Computed values

Cr2 Hg2 V5 [No. 139] was studied in r²SCAN, where its maximum local moment m_max equals 2.69 Bohr magnetons, its saturation magnetization equals 0.18 T and its magnitude of the spin polarisation P at the Fermi energy equals 16 %. Within r2SCAN+rVV10, Cr1 F24 V5 [No. 2] (remark: the magnetic order is undecided) is found to have a maximum local moment m_max of 1.61 Bohr magnetons, a saturation magnetization of 0.10 T and an energy of the lowest non-ferromagnetic order relative to the ferromagnetic state of -4 meV per magnetic atom. Ir1 O4 Sr1 [No. 60] was studied in r²SCAN, where its maximum local moment m_max equals 0.93 Bohr magnetons, its saturation magnetization equals 0.00 T and its energy of the lowest non-ferromagnetic order relative to the ferromagnetic state equals -145 meV per magnetic atom. Cu21 Mn3 O32 P5 Si3 [No. 1] was studied in r²SCAN, where its maximum local moment m_max equals 3.97 Bohr magnetons, its saturation magnetization equals 0.00 T and its energy of the lowest non-ferromagnetic order relative to the ferromagnetic state equals -3 meV per magnetic atom. Within r2SCAN+rVV10, Ba40 Bi15 C1 Mo1 O15 [No. 8] is found to have a maximum local moment m_max of 4.50 Bohr magnetons, a saturation magnetization of 0.00 T and an energy of the lowest non-ferromagnetic order relative to the ferromagnetic state of -3 meV per magnetic atom. Within r²SCAN, La4Mn3O12 [Cmce] (remark: the magnetic order is undecided) is found to have a maximum local moment m_max of 2.34 Bohr magnetons, a saturation magnetization of 0.15 T and an energy of the lowest non-ferromagnetic order relative to the ferromagnetic state of -12 meV per magnetic atom. Within r²SCAN, UAl4C4 [I4/m] is found to have a maximum local moment m_max of 1.81 Bohr magnetons, a saturation magnetization of 0.00 T and an energy of the lowest non-ferromagnetic order relative to the ferromagnetic state of -71 meV per magnetic atom. Within r²SCAN, Lu15 O48 Ru1 W8 [No. 3] (remark: the magnetic order is undecided) is found to have a maximum local moment m_max of 3.21 Bohr magnetons, a saturation magnetization of 0.07 T and an energy of the lowest non-ferromagnetic order relative to the ferromagnetic state of -1 meV per magnetic atom. S6 Ti3 Tl1 [No. 12] was studied in r²SCAN (remark: the magnetic order is undecided), where its maximum local moment m_max equals 0.35 Bohr magnetons, its saturation magnetization equals 0.04 T, its magnitude of the spin polarisation P at the Fermi energy equals 49 % and its energy of the lowest non-ferromagnetic order relative to the ferromagnetic state equals 0.0 meV per magnetic atom. Within r2SCANh, Y11MnGa20O48 [C2] (remark: the magnetic order is undecided) is found to have a maximum local moment m_max of 3.49 Bohr magnetons and a saturation magnetization of 0.05 T. Ca3VAs3 [Pnma] was studied in r2SCAN+rVV10, where its maximum local moment m_max equals 1.85 Bohr magnetons, its saturation magnetization equals 0.14 T, its magnitude of the spin polarisation P at the Fermi energy equals 100 % and its energy of the lowest non-ferromagnetic order relative to the ferromagnetic state equals 21 meV per magnetic atom. Ni16 O32 Si7 U1 [No. 215] was studied in r2SCAN+U (remark: the magnetic order is undecided), where its maximum local moment m_max equals 1.71 Bohr magnetons, its saturation magnetization equals 0.04 T and its energy of the lowest non-ferromagnetic order relative to the ferromagnetic state equals -1 meV per magnetic atom. Al3 Mn2 Si1 [No. 99] was studied in r²SCAN (remark: the magnetic order is undecided), where its maximum local moment m_max equals 2.82 Bohr magnetons, its saturation magnetization equals 0.00 T, its magnitude of the spin polarisation P at the Fermi energy equals 0.00 % and its energy of the lowest non-ferromagnetic order relative to the ferromagnetic state equals -3 meV per magnetic atom. Within r²SCAN, Pt3 Ti1 Y3 Zr1 [No. 162] (remark: the magnetic order is undecided) is found to have a maximum local moment m_max of 0.82 Bohr magnetons, a saturation magnetization of 0.00 T, a magnitude of the spin polarisation P at the Fermi energy of 0.00 % and an energy of the lowest non-ferromagnetic order relative to the ferromagnetic state of -3.2 meV per magnetic atom. Sr2FeTiO6 [I4/m] was studied in r²SCAN, where its maximum local moment m_max equals 3.03 Bohr magnetons, its saturation magnetization equals 0.00 T and its energy of the lowest non-ferromagnetic order relative to the ferromagnetic state equals -16 meV per magnetic atom. Within r²SCAN, Y2Co3NiGe4 [P-4m2] is found to have a maximum local moment m_max of 1.39 Bohr magnetons, a saturation magnetization of 0.00 T and a magnitude of the spin polarisation P at the Fermi energy of 0.00 %.